Computed values

| formula | symmetry | system | theory | result |
|---|---|---|---|---|
| uranyl chloride | Pnma | for T = 300 K | r2SCAN meta-GGA | phononic part of the thermal conductivity for heat flow along the crystallographic a axis 1.2 W m⁻¹ K⁻¹; phonon thermal conductivity along b 3.0 W m⁻¹ K⁻¹; κ_L along c 1.3 W m⁻¹ K⁻¹ |
| Mg₃O₄Zn | Cm | Co_Mg defect, site 2a: 0.25 0 0.92 | r2SCAN with HSE06 band edges | classical barrier height E_b for radiationless electron capture at defect charge +1 0.53 eV |